First-principles data

Formula & Space group & System & Method & Remark & Result \\
\hline
diamond cubic Si & Fd-3m & Se on Si's site next to a vacancy of Si, charge 0, spin 1, about C3v symmetry, nucleus: Si with 4 Si at 2.35 to 2.37 Å, 2.37 Å from the atom with the most spin, mean of 6 alike & r2SCAN on HSE06 geometries & the ground state is unsure & integrated spin magnetization in the atom's Voronoi volume 0.045 electrons \\
Sn4Rh6B & P63/mmc, #194 & r2SCAN structure & r2SCAN + Boltzmann transport with a constant mean free path & not checked against measurements & orbital MR (B ⊥ I, Bλ = 100 T nm, three-axis average) 1.1 %; orbital MR (B ⊥ I, Bλ = 1000 T nm, three-axis average) 44 %; longitudinal orbital magnetoresistance Δρ/ρ at Bℓ = 100 T nm, averaged over three axes 0.42 %; longitudinal orbital magnetoresistance Δρ/ρ at Bℓ = 1000 T nm, averaged over three axes 14 % \\
rutile-based superlattice of TiO2 and ZrO2 layered parallel to the (001) plane & - & 3 and 1 cation planes in turn, stress-free, space group Imma, the ideal rutile cell's axes a ≤ b, single domain at 0 K and fixed strain & r2SCAN+rVV10 with PBEsol's Born charges and ε∞ & this method missed its lab check; undoped rutile TiO2 comes out much too soft & static relative permittivity εr (lowest principal value) 36.7; intermediate principal static relative permittivity 95.7; max. principal static k-value 265 \\
low-density amorphous SiO2 network & - & one H2 molecule, at one cell's lowest site, centred 2.75 Å from the nearest atom of the undisturbed glass, closest contact H to O 2.54 Å & PBE0-D3(BJ) on r2SCAN+rVV10 geometries & not checked against measurements; the glass is a bond-switching model & incorporation energy E_inc (free-gas reference, negative means bound) -0.11 eV \\
vacant O site near the interface of (001)-oriented monoclinic ZrO2 on amorphous SiO2 & - & 4.9 Å into the amorphous SiO2 from interface 1, at a site bonded to 2 Si & TASK & one site in one model; the same calculation in HSE06 missed its lab check & effective correlation energy U (negative for negative-U behavior), charge state +1 -0.51 eV \\
surface reaction C6H6(ads) → cyclo[CCHCHCHCHCH](ads) + H(ads) on Mo(321) & - & - & optB88-vdW//rev-vdW-DF2 & the same calculation in rev-vdW-DF2 missed its lab check & barrier height from the adsorbed reactant to the transition state 0.93 eV; transition-state level on the energy profile, with the gas-phase reactant as zero -1.33 eV \\
gaseous SnH2(NCMe) & - & name: (acetonitrile)dihydridotin & ωB97X-D3(BJ) & - & Hirshfeld atomic charge of Sn 0.08 e; Hirshfeld net atomic charge of each hydrogen atom bonded only to the central tin atom -0.15 e; Hirshfeld charge on the acetonitrile ligand 0.21 e \\
substitutional As atom in the top layer of Ru(0001) & - & - & rev-vdW-DF2 & - & As height above the topmost atoms of the clean surface 0.12 Å; off-centre displacement of the arsenic atom 0.12 Å; r(As–nearest Ru) 2.70 Å; Bader charge on As -0.21 e; maximum host-atom displacement 0.07 Å \\
interstitially incorporated H close to where the SiO2 film meets the 4H-SiC(1-100) substrate & - & 0.1 Å into the 4H-SiC from interface 1, bonded to 1 O at charge +1, bonded to 1 O at charge -1 & HSE06 & one site in one model; its depth differs with its charge; this method missed its lab check; includes rebonding & vertical transition level for charge 0 to +1 above the VBM of 4H-SiC 0.06 eV; E(q = +1, geometry of q = 0) − E(q = +1, relaxed geometry) 2.08 eV; mass-weighted displacement ΔQ between charge states +1 and 0 9.2 amu^½ Å \\
CHCHC adsorbed on Al-terminated RuAl(100) & - & - & optB88-vdW//rev-vdW-DF2 & the same calculation in rev-vdW-DF2 missed its lab check & E_form using CH4 gas and H2 gas as references 4.11 eV \\
otherwise H-covered Si(110) & - & reaction AsH3(g) → AsH2* + H* (dissociative adsorption) at two bonded surface atoms (bare Ge and bare Ge), 1.25 nm² cell & HSE06-D3(BJ)//r2SCAN+rVV10 with a ωB97M-V cluster correction & not checked against measurements & reactant adsorption energy (negative if bound) -0.76 eV; energy of the product relative to the separated reactants -2.00 eV \\
amorphous In-Ga-Zn oxide (In:Ga:Zn = 3:1:2) & - & Zn atom (bonded to 4 O; 3.76 Å from the defect) at an O vacancy holding one H (charge -1; as H on metal; the missing O was bonded to 1 In, 1 Ga and 2 Zn; nearest metals Zn at 1.9 Å, Ga at 1.9 Å, Zn at 2.4 Å, In at 3.2 Å and Ga at 3.4 Å) & LAK on r2SCAN geometries & such values missed their lab check; a learned potential made the glass; it may ionize in a larger cell; metals trap two of the electrons, and in HSE06 such forms are almost never as stable as charge +1 & ⁶⁷Zn NQCC (C_Q) 27.4 MHz \\
ReTi2B2 & P4/mbm, #127 & r2SCAN structure & PBEsol + Boltzmann transport with a constant mean free path & not checked against measurements & orbital MR (B ⊥ I, Bλ = 100 T nm, three-axis average) 1.4 %; orbital MR (B ⊥ I, Bλ = 1000 T nm, three-axis average) 39 %; longitudinal orbital magnetoresistance Δρ/ρ at Bℓ = 100 T nm, averaged over three axes 0.65 %; longitudinal orbital magnetoresistance Δρ/ρ at Bℓ = 1000 T nm, averaged over three axes 7.2 % \\
interstitial H near the interface of SiO2 on Si(111) & - & 0.1 Å into the amorphous SiO2 from interface 2, bonded to 2 Si at charge +1, bonded to 1 Si at charge -1 & HSE06 & one site in one model; a metastable level; this method missed its lab check; includes rebonding & vertical CTL (-1 → 0) referenced to the Si VBM 0.27 eV; E(q = 0, geometry of q = -1) − E(q = 0, relaxed geometry) 0.60 eV; mass-weighted displacement ΔQ between charge states 0 and -1 4.8 amu^½ Å \\
HfO2 & Pca21, #29 & carbon incorporated on the hafnium sublattice & DD-RSH-CAM & a charge may not be stable; the carriers may be the host's own & (3+/4+) CTL above the VBM 1.29 eV; (3+/4+) CTL below the CBM 5.81 eV; (2+/3+) CTL above the VBM 1.44 eV; (2+/3+) CTL below the CBM 5.67 eV; (1+/2+) CTL above the VBM 1.56 eV; (1+/2+) CTL below the CBM 5.54 eV \\
Si4O5N2 on a Si(001) substrate & - & Si dangling bond (backed by three Si, a model of the Pb1 centre) with added O near the interface, 1.1 Å into the Si from interface 2 & HSE06 & one site in one model; the passivant also bonds to other atoms; this method missed its lab check & 29Si isotropic hyperfine interaction at the main spin-bearing atom, charge state 0 -339.4 MHz \\
amorphous Ga-Zn oxide (Ga:Zn = 1:1) & - & Ga atom (bonded to 4 O at 1.81 to 1.89 Å), defect-free, quenched sample 2 & HSE06 on r2SCAN geometries & such values missed their lab check; a learned potential made the glass & NQCC C_Q for Ga-71 18.8 MHz \\
atomic H on the GaN(0001) surface with its top Ga atoms 75% NH2-capped and 25% NH3-capped & - & coverage 0.95 per nm² & RPBE-D3//r2SCAN+rVV10 & not checked against measurements; a self-trapped state could be lower; the gap nearly closes, so it's sensitive to the cell and method; the slab has an unscreened polarization field & adsorption energy (negative if bound) -1.29 eV; adsorption energy relative to ½ H2 1.00 eV \\
amorphous SiN:H containing 20 at.% hydrogen (modeled as Si44N62H26) & - & reaction Si-H + NH3 → Si-NH2 + H2 of one molecule with one Si-H bond, at one 1.48 Å bond picked as typical, with the attacked Si bonded to H at 1.48, N at 1.71, N at 1.75 and N at 1.75 Å, and the leaving H to 1 Si, in the product & r2SCAN+rVV10 & the glass is a bond-switching model & Bader charge on Si at the site of attack 3.11 e; Bader charge of the nitrogen from the molecule -1.67 e \\
amorphous Al2O3 with 7.2 OH per nm² & - & C atom (bonded to 2 H, and to O and Al of the surface) of intact adsorbed CH2, coverage 0.90 per nm² & PBEsol ΔSCF on r2SCAN+rVV10 geometries & one small patch, and a learned potential made the glass; the surface is metastable, as it has a lower form; at best metastable, as a reacted form is lower; a bond of the surface opens & BE(C 1s) relative to E_vac of the surface prior to adsorption (single-line experimental calibration) 290.38 eV \\
AlN & P63mc & ordered alloy with In on 1 of 8 Al sites, wurtzite structure, neutral Al7InN8 cell of symmetry P3m1, in tension along [0001], other stresses relaxed & r²SCAN & - & min. Al-N distance at max. stress (neighbors defined at zero strain) 1.88 Å; maximum Al–N bond length at peak stress (bonds as defined in the unstrained crystal) 2.36 Å; min. In-N distance at max. stress (neighbors defined at zero strain) 2.13 Å; maximum In–N bond length at peak stress (bonds as defined in the unstrained crystal) 2.27 Å \\
the reaction NH3* + F* → NH2* + HF* on Ru/Si-terminated CsCl-type RuSi(110) & - & - & harmonic transition-state theory on RPBE//rev-vdW-DF2 & - & log10 of the forward rate constant in s⁻¹ at 200 °C, per site at unit coverages -1.4; log10 of the forward rate constant in s⁻¹ at 300 °C, per site at unit coverages 1.1; log10 of the forward rate constant in s⁻¹ at 400 °C, per site at unit coverages 2.8; 300 °C reverse rate constant per site at unit coverages, log10(k/s⁻¹) 10.7 \\
gaseous Si2H5Cl⁺ & - & doublet, cation of: chlorodisilane & ωB97X-D3(BJ) & - & bond length between Si and H 1.472 Å; distance between the Si atoms 2.648 Å; bond length between Si and Cl 1.989 Å \\
In-Ga-O in the amorphous phase (In:Ga at. ratio 1:1) & - & O atom (of a hydroxyl; neighbours Ga at 1.98 Å (which has 5 O), Ga at 2.04 Å (5 O), In at 2.44 Å (5 O); H at 1.001 Å; 1.0 Å from the defect) at interstitial H (charge -1; as a hydroxyl; nearest metals Ga at 2.4 Å, Ga at 2.5 Å, Ga at 2.5 Å, Ga at 2.8 Å and In at 2.9 Å) & r2SCAN ΔSCF & a learned potential made the glass; it may ionize in a larger cell; metals trap two of the electrons, and in HSE06 such forms are almost never as stable as charge +1; includes a lasting rearrangement of the glass; without the cell's charged background, about 0.2 eV higher per unit of positive charge & oxygen 1s core-level binding energy minus its mean value in the film without defects 0.84 eV \\
electron-impact fragmentation of CH2OH gas into the positive ion CH2⁺ and the negative ion OH⁻ & - & parent molecule: hydroxymethyl radical & B2GP-PLYP-D3(BJ)//ωB97X-D3(BJ) & not checked against measurements & thermochemical onset at 0 K 12.99 eV \\
a-InGaZnO (In:Ga:Zn = 2:1:2) & - & O atom (bonded to 2 In, 1 Ga and 1 Zn; 2.90 Å from the defect) at an O vacancy holding two H (charge +2; as one H on metal and a hydroxyl; the missing O was bonded to 2 In, 1 Ga and 1 Zn; nearest metals Zn at 1.9 Å, In at 2.2 Å, Ga at 2.4 Å, In at 2.6 Å and Zn at 3.2 Å) & r²SCAN & not checked against measurements; a learned potential made the glass; without the cell's charged background, about 0.2 eV higher per unit of positive charge; with the core hole its sign may differ & initial-state ΔBE(O 1s) vs. the O mean in the defect-free film 0.40 eV; initial-state O 1s core-level shift (CLS) from the same atom's binding energy in the pristine structure -0.10 eV \\
beta-Ga2O3 (C2/m) containing 1.6×10²¹ niobium atoms per cubic centimeter in place of 4.17% of its gallium atoms & - & periodic array of neutral dopants, site beside 6 O, at the undoped r2SCAN lattice, site symmetry m, no spin-orbit coupling & TASK on r2SCAN geometries & not checked against measurements; dopant states pin the Fermi level, so the carrier count is an estimate & calculated mean energy of the majority-spin Nb d level in the gap (above the valence band edge) 3.93 eV; calculated bottom of the majority-spin Nb d level in the gap (above the valence band edge) 3.88 eV; calculated top of the majority-spin Nb d level in the gap (above the valence band edge) 3.96 eV; filling of the majority-spin Nb d level in the gap 100 %; share on Nb of the majority-spin Nb d level in the gap 82 % \\
amorphous In-Ga-Zn oxide (In:Ga:Zn = 5:1:3) & - & Zn atom (bonded to 3 O at 1.84 to 1.95 Å), defect-free, quenched sample 1 & LAK on r2SCAN geometries & such values missed their lab check; a learned potential made the glass & ⁶⁷Zn NQCC (C_Q) 55.1 MHz \\
pair of neutral Ne and Lu atoms in vacuum & - & lowest electronic state found, the interaction energy over the bare nuclei's repulsion & scalar-relativistic r2SCAN & not checked against measurements & V(r)/[Z₁Z₂e²/(4πε₀r)] at a separation of 2 Å 0.000216; V(r)/[Z₁Z₂e²/(4πε₀r)] at a separation of 2.2 Å 0.000129; V(r)/[Z₁Z₂e²/(4πε₀r)] at a separation of 2.4 Å 8.5e-05; V(r)/[Z₁Z₂e²/(4πε₀r)] at a separation of 2.6 Å 5.45e-05; V(r)/[Z₁Z₂e²/(4πε₀r)] at a separation of 2.8 Å 3.51e-05; V(r)/[Z₁Z₂e²/(4πε₀r)] at a separation of 3 Å 2.19e-05 \\
3C-SiC & F-43m & interstitial H, in its lowest form at each charge & HSE06 & not checked against measurements & triply degenerate eigenvalue of the elastic dipole tensor (q = -1, EF = Ev, > 0 for dilatation of the crystal) 3.6 eV \\
clean copper (111) surface & - & reaction HfCp(NMe2)3 → C11H22HfN3* + H* (by C-H scission; HfCp(NMe2)3 = (cyclopentadienyl)tris(dimethylamido)hafnium), 0.88 nm² cell, gas at 10 Pa & transition-state theory on rev-vdW-DF2//r2SCAN+rVV10 & this method missed its lab check on sticking probabilities & decadic logarithm of the reverse reaction rate constant, k in s⁻¹, at 250 °C 11.3; log10 of the reactive uptake coefficient at 250 °C -2.5 \\
reaction [Hf(OH)2(H2O)6]²⁺ + C3H4O4 ⇌ [Hf(C3H2O4)(H2O)6]²⁺ + 2 H2O in aqueous solution & - & ligand, in any protonation state: malonate & PBE0-D3(BJ)/SMD//B3LYP-D4 with 12 explicit outer waters & not checked against measurements, and ωB97M-V/SMD's mean absolute error on binding constants is 1.8 log units & logarithmic equilibrium constant log K at 25 °C 11.2 \\